First-principles data

compound	case	method	average electron effective mass [m_e]
MgCl2	atomically thin sheet, biaxial in-plane strain ε = -0.5%	GLLB-SC	0.42